First-principles data

* macedonite (lead titanium oxide), K on the Ti site, growth conditions chosen to minimise the dopant's formation energy, chemical potentials of -2.38 eV (K) and -8.05 eV (Ti) referenced to the elements: r2SCAN with HSE06 band edges (remark: not converged with the cell's size; not checked against measurements) ΔE_f(q = -1) with the Fermi energy at the VBM 5.02 eV, ΔE_f(q = -3) with the Fermi energy at the VBM 5.97 eV, formation energy with the Fermi level at midgap 1.39 eV